## Si-I, pair made of substitutional Pt and substitutional Bi (PtSi–BiSi), charge 0, spin 1/2, about Cs symmetry, nucleus: Pt with 3 Si at 2.31 to 2.33 Å and 1 Bi at 2.65 Å, part of the defect and with the most spin
DFT-HSE06 results
remark: transition-metal guests' couplings missed their lab check; the ground state is unsure; the orbital term is left out, and may be large
axial ¹⁹⁵Pt hyperfine coupling b (A∥ = a + 2b): 140 MHz